Formula; Space group; System; Theory; Result
Cu2HgSe2SiTe2; C2, no. 5; -; DFT-LDA; computed gap between filled and empty levels 0.096 eV
CaNiO3; R-3c; (11-20) surface, 10.6 Å film; r2SCAN meta-GGA; electron affinity 6.45 eV